Computed values

We ran HISS on bromine replacing oxygen (BrO) (site 1 of 3) in SO$_{3}$ (sulfur trioxide) in #14 (substituted fraction x = 1/24) and found that its computed ε(lowest unoccupied) − ε(highest occupied) is 3.028 eV, its total spin magnetic moment of the cell is 1 μ_B and its largest atomic spin magnetic moment is 0.186 μ_B.
We ran r²SCAN+SOC on titanium replacing niobium (TiNb) in ZrNbRuC in #187 (substituted fraction x = 1/8) and found that its density of states within about 0.4 eV of the Fermi energy is 0.581 states/eV per atom.
We ran HSE06+D3(BJ) on BiSbSe$_{3}$ in #31 and found that its conduction-band effective mass is 0.32 m_e.
We ran DFT (r2SCAN) on the (010) face of ordered Hg$_{0.5}$Zn$_{0.5}$Se in #8 (6.2 Å thick) and found that its surface energy is 0.3 J m-2.
We ran HSE06+D3 on HfSSe in #15 and found that its computed E$_{g}$ is 1.5 eV.
When the (110) surface of IrNi5Zn4 in P4/mmm (5.6 Å film) is calculated with DFT-PBEsol, the density of states within about 0.2 eV of the Fermi energy is 0.839 states/eV per atom.
When the (100) face of Ca$_{2}$MgSe$_{3}$ in #71 (4.0 Å thick) is calculated with hybrid DFT (HSE06), the mean nearest-neighbor separation is 2.606 Å, the slab thickness between the outermost nuclei is 2.967 Å and the shortest interatomic contact is 2.502 Å.
When the (0001) surface of Ti3AsSe3 in P63/m (3.5 Å film) is calculated with DFT-PBEsol, the conduction band minimum below the vacuum level is 4.7 eV.
When ScTiNi in #62 is calculated with DFT-PBEsol (remark: without LO-TO splitting), the highest optical phonon frequency at Γ is 275 cm-1.
When Na2CdSiSe3S in Cm is calculated with hybrid DFT (HSE06), the computed E$_{g}$ is 2.9 eV.
We ran DFT (r2SCAN) on a neutral nickel antisite on the silicon site (NiSi) (8-fold site) in Co$_{4}$NiSi$_{5}$ in #83 (periodic cell with 30 atoms) and found that its average outward displacement of the defect's nearest neighbors is 0.173 Å and its largest host-atom relaxation distance is 0.239 Å.
We ran DFT (r2SCAN) on the neutral silicon vacancy (VSi) (next to 2 Ir and 6 Ru) in Ru$_{7}$IrSi$_{8}$ in #69 (periodic cell with 32 atoms) (remark: doubtful) and found that its density of states within about 0.4 eV of the Fermi energy is 0.167 states/eV per atom.